Calculated properties

Within optB88-vdW, NaAuTe (space group F-43m) is found to have a polycrystalline P-wave velocity of 3.252 km s⁻¹, an isotropic aggregate VS of 1.652 km s⁻¹ and a Debye temperature from elastic constants of 185.4 K.

Y6Pd2LiAg3 (space group I4mm) was studied in DFT (PBEsol), where its polycrystalline P-wave velocity equals 4.109 km s⁻¹, its isotropic aggregate VS equals 2.117 km s⁻¹ and its Debye temperature from elastic constants equals 250.6 K.

Within DFT (PBEsol), HfMnAu4 (space group C2/m) is found to have a polycrystalline P-wave velocity of 3.689 km s⁻¹, an isotropic aggregate VS of 1.729 km s⁻¹ and a Debye temperature from elastic constants of 224.8 K.

Within DFT-LDA, ordered Al0.5Ga0.5P0.25As0.25Sb0.5 (space group Amm2) is found to have a polycrystalline P-wave velocity of 5.074 km s⁻¹, an isotropic aggregate VS of 2.912 km s⁻¹ and a Debye temperature from elastic constants of 332.0 K.